[RPBE] single Mo adatom on W(110) with In in a quarter of its top layer (remark: not checked against measurements; the added element's arrangement is assumed): activation energy for adatom hopping along the easiest direction = 2.052 eV, exchange-mechanism migration barrier of the adatom at the surface = 2.208 eV
[scalar-relativistic r2SCAN] pair of neutral Cr and Rb atoms in vacuum, energies in the center-of-mass system, collision at zero impact parameter, lowest state found (remark: not checked against measurements): distance of closest approach at 1000 eV = 0.570 Å, distance of closest approach at 3000 eV = 0.393 Å
[r2SCAN+rVV10] atomic Cl adsorbed on bare Ag(111), coverage 0.87 per nm²: substrate deformation energy E_def,sub = 0.06 eV, interaction energy between the distorted adsorbate and distorted surface = -3.41 eV, non-local van der Waals contribution to the adsorption energy = -0.17 eV, adsorption ΔZPE = 0.02 eV, top harmonic vibrational wavenumber of the adsorbate = 223 cm-1
[ωB97M-V//ωB97X-D3(BJ)] IrFCl + F⁺ + 2e⁻ channel in the electron ionization of gas-phase IrF₂Cl (remark: not checked against measurements): 0 K thermochemical threshold energy = 20.69 eV
[r2SCAN+rVV10//rev-vdW-DF2] reaction Rh(MeCp)* → Rh(cyclo[C(CH2)CHCHCHCH])* + H* on Rh(211) (remark: this method puts whole depositions too far uphill; the slab's lower magnetic state isn't used): ΔrE for separately adsorbed species = -0.46 eV
[RPBE//r2SCAN+rVV10] rearranged form of fluorinated wurtzite ZnO(10-10), with F, after adsorbing 3.0 HF per nm², reaction HF(g) → HF(surface, split or whole), 1.34 nm² cell (remark: not checked against measurements; a rebuilt layer, which a real surface needn't reach): cumulative average reaction energy up to this coverage, starting from zero = -0.50 eV, average reaction energy from 1.5 per nm² to this coverage = -0.27 eV
[PBE0-D3(BJ)//ωB97X-D3(BJ)] dissociation of ZrCl₂Br into ZrCl₂ and Br in the gas phase (remark: not checked against measurements): BDE(0 K) = 4.56 eV
[r2SCAN+rVV10] wurtzite Al₀.₆₇Sc₀.₃₃N with substitutional Mg (8.33% of cations) and substitutional O (8.33% of anions), zero pressure, single Al₂₈Sc₁₆Mg₄N₄₄O₄ SQS realization, uniform (no nucleation or domain walls) switching through the layered hexagonal structure: ferroelectric polarization Ps along c, half of the total reversal 2P_s = 100.0 μC cm⁻², mean anion–cation relative displacement = 0.986 Å, anion effective charge Z_eff averaged over its displacement = -2.94 e
[harmonic transition-state theory on rev-vdW-DF2] CH₃CHC(ads) → CH₂CHC(ads) + H(ads) on hexagonal MoSi₂(101̄1) (Si termination) (remark: this method missed its lab check on barriers; the surface itself rearranges): log10 of the forward rate constant in s⁻¹ at 200 °C = -1.5, log10 of the forward rate constant in s⁻¹ at 300 °C = 1.0, log10 of the forward rate constant in s⁻¹ at 400 °C = 2.8, 300 °C reverse rate constant per site at unit coverages, log10(k/s⁻¹) = 1.8
[DLPNO-CCSD(T)/CBS//B3LYP-D4 plus ωB97M-V/SMD solvation] aqueous cleavage of the Si-O bond of Si(OH)2(O⁻)-OSiH3 (a cluster model of SiO2 in an alkali) by water, associative route in pure H₂O, 3 explicit waters in addition to the reactants (remark: this method missed its lab check): ΔG of the reactant complex vs. separated reactants (25 °C) = -13.1 kJ mol⁻¹, Gibbs free energy of the first transition state (Si-O bond formation) relative to the separated reactants at 25 °C = 42.4 kJ mol⁻¹, ΔG of the adduct intermediate with respect to the separate reactants at 25 °C = 9.6 kJ mol⁻¹, ΔG‡(TS2) with respect to the separated reactants for Si–O bond scission at 25 °C = 33.8 kJ mol⁻¹, Gibbs free energy change from the separated reactants to the product complex at 25 °C = -9.8 kJ mol⁻¹
[r2SCAN on r2SCAN+rVV10 geometries] hydroxylated m-ZrO₂(1̄11) slab with 4.5 bridge-bonded OH per nm² of surface, O atom (in C7H12NOZr; bonded to H and Zr, and to Zr of the surface) of the adsorbed product of the step O-Zr(C5H5)(NMe2)2* + H2O → O-Zr(C5H5)(NMe2)(OH)* + HNMe2 (earlier: ZrCp(NMe2)3 binds at O-H and loses NMe2 as HNMe2), adsorbed at a surface density of 0.75 × 10¹⁴ per cm² (remark: the product may have lower forms): ground-state q_Bader(O) = -1.32 e, Bader charge on O in the core-hole state, including the charge of the hole = -0.83 e, Bader electron gain ΔN of the adsorbate in response to core ionization (overestimates the transferred charge) = 0.22
[LAK on r2SCAN geometries] amorphous In-Ga-Zn-O (In:Ga:Zn = 1:3:6), O atom (bonded to 3 Ga; 2.83 Å from the defect) at an O vacancy holding one H (charge -1; as H on metal; the missing O was bonded to 1 Ga and 3 Zn; nearest metals Ga at 1.7 Å, Zn at 2.0 Å, Zn at 2.7 Å, Zn at 3.1 Å and Zn at 3.2 Å) (remark: such values missed their lab check; a learned potential made the glass; it may ionize in a larger cell; metals trap two of the electrons, and in HSE06 such forms are almost never as stable as charge +1): nuclear quadrupole coupling constant C_Q of ¹⁷O = 4.88 MHz